When Ni₃ZnB (Pm3̄m, no. 221) is calculated with r2SCAN, the magnetic moment per atom is 0.00 μB/atom.

We ran r2SCAN+U on Tl₂MnVCl₆ (R3̄, no. 148) and found that its magnetic moment per atom is 0.80 μB/atom.

When YBiV₂O₈ (I4̄, no. 82) is calculated with r2SCAN+rVV10, the magnetic moment per atom is 0.00 μB/atom.

When Cs₂ThF₆ (P3̄, no. 147) is calculated with PBEsol, the magnetic moment per atom is 0.00 μB/atom.

When antifluorite Mg₂Si is calculated with HSEsol, the magnetic moment per atom is 0.00 μB/atom.

When FeAu(CN)₃ (Cm, no. 8) is calculated with r2SCAN, the magnetic moment per atom is 0.25 μB/atom.

When NiCrO₃ (R3c, no. 161) is calculated with r2SCAN+U, the magnetic moment per atom is 0.80 μB/atom.

When TaSe₃ (P6₃/mcm, no. 193) is calculated with r2SCAN+rVV10, the magnetic moment per atom is 0.00 μB/atom.

When K₅AuP₂ (P6₃/mmc, no. 194) is calculated with PBE, the magnetic moment per atom is 0.00 μB/atom.

We ran r2SCAN+U on Li₂CoCrO₄ (R3̄m, no. 166) and found that its magnetic moment per atom is 0.00 μB/atom.

When Mg2CdP2 (P3m1) is calculated with PBE, the magnetic moment per atom is 0.00 μB/atom.

When MgZn2-type ScRe₂ is calculated with r2SCAN, the magnetic moment per atom is 0.00 μB/atom.

We ran r2SCAN+rVV10 on SrIn₂Se₄ (Cccm, no. 66) and found that its magnetic moment per atom is 0.00 μB/atom.

We ran PBE on LaHfSbO₆ (P3̄1c, no. 163) and found that its magnetic moment per atom is 0.00 μB/atom.

We ran r2SCAN on GdIr₂Si₂ (P4/nmm, no. 129) and found that its magnetic moment per atom is 0.00 μB/atom.

When Y2Te3 (Cmcm) is calculated with r2SCAN, the magnetic moment per atom is 0.00 μB/atom.

We ran r2SCAN on Ba₃N₂ (P3̄m1, no. 164) (remark: the magnetic order is undecided) and found that its magnetic moment per atom is 0.05 μB/atom.

When YScS₃ (Pnma, no. 62) is calculated with PBE, the magnetic moment per atom is 0.00 μB/atom.

We ran r2SCAN on Gd₂Pd₂Tl (P4/mbm, no. 127) and found that its magnetic moment per atom is 0.00 μB/atom.

We ran r2SCAN on InGaSiS₄ (I4̄, no. 82) and found that its magnetic moment per atom is 0.00 μB/atom.

We ran r2SCAN+U on ScV3O5 (Cm) (remark: the magnetic order is undecided) and found that its magnetic moment per atom is 0.00 μB/atom.

We ran r2SCANh on Li4TiO4 (P-43m) and found that its magnetic moment per atom is 0.00 μB/atom.

We ran r2SCAN+U on Pb₂MnTeO₆ (C2/m, no. 12) and found that its magnetic moment per atom is 0.00 μB/atom.

We ran r2SCAN+rVV10 on CdTe (P4/nmm) and found that its magnetic moment per atom is 0.00 μB/atom.

We ran r2SCAN on TaP (P6₃/mmc, no. 194) and found that its magnetic moment per atom is 0.00 μB/atom.

We ran r2SCAN+U on FeO(OH) (P2₁3, no. 198) and found that its magnetic moment per atom is 0.00 μB/atom.

We ran r2SCAN on Pb₄MgTiNb₂O₁₂ (Pmm2, no. 25) and found that its magnetic moment per atom is 0.00 μB/atom.

We ran r2SCAN+rVV10 on AgMnCl₃ (Cmc2₁, no. 36) and found that its magnetic moment per atom is 0.00 μB/atom.

We ran r2SCAN+rVV10 on TlCuZrTe₃ (Cmcm, no. 63) and found that its magnetic moment per atom is 0.00 μB/atom.

We ran r2SCAN on NaIO₄ (Pbcn, no. 60) and found that its magnetic moment per atom is 0.00 μB/atom.

When CuZrF₆ (P1̄, no. 2) is calculated with r2SCAN, the magnetic moment per atom is 0.00 μB/atom.

We ran r2SCAN on Ag2FeO4 (Fd-3m) and found that its magnetic moment per atom is 0.00 μB/atom.